{"formula": "barium ytterbium nickel oxide BaYb2NiO5", "sg": "Immm, No. 71", "case": "(100) slab, 3.7 Å thick layer", "xc": "PBEsol+SOC", "remark": "4f moments left out", "total magnetic moment per atom [Bohr magnetons per atom]": 0.22}